At the rev-vdW-DF2 level, atomic Si adsorbed on Ni/Si-terminated NiSi(111) precovered with 13.0 O per nm² (surface cell area 1.16 nm²) (remark: the surface itself rearranges; the layer rearranges into a lower form than its reference; the layer has a lower arrangement that the search missed; may include a further rebuilding of the surface) shows a shortest Si-Ni distance (adsorbate Si, surface Ni) of 2.16 Å and a minimum Si(ads)-Si(surf) bond distance of 2.65 Å.
According to rev-vdW-DF2, SiHCl₂ adsorbate on delta-Ni₂Si(100) indexed with b < a < c, Ni termination, precovered with CO at 5.7 nm⁻² (surface cell area 1.05 nm²) (remark: the layer rearranges into a higher form than its reference, and a lower one may exist) has a shortest Si-Ni distance (adsorbate Si, surface Ni) of 2.23 Å, a shortest Cl-Ni distance (adsorbate Cl, surface Ni) of 2.28 Å, a max. Cl-Si bond length (adsorbate) of 2.21 Å and a r(Si–H) within the adsorbate of 1.49 Å.